DFT results

Task: estimate the r2SCAN+rVV10 result for initially adsorbate-free CoSi2(111) with an outermost Si-Co-Si trilayer, bearing 16.4 adsorbed Br atoms per nm² (1.10 nm² surface cell) (remark: a rebuilt layer, which a real surface needn't reach; from a provisional projection; r2SCAN+rVV10's magnetism here may be an artefact).
Answer: mean Br-Si ICOHP for added Br bonded to 1 Si -6.45 eV and average Br–Si ICOBI of added Br atoms coordinated to 1 Si 0.92